r2SCAN predicts that CaPd6Ga4 (space group P-6m2, hexagonal) has a bulk resistivity times mean free path along the axis where the product is largest of 19.3 ×10⁻¹⁶ Ω m².